crystal & case & functional & highest Hirshfeld spin population on one cyclopentadienyl ligand & lowest integrated Hirshfeld spin density on a single CH3 ligand & highest methyl ligand spin population (Hirshfeld) \\
\hline
gaseous HfCp2Me2⁺ & doublet, cation of: bis(cyclopentadienyl)dimethylhafnium & ωB97X-D3(BJ) & 0.03 & 0.00 & 0.81 \\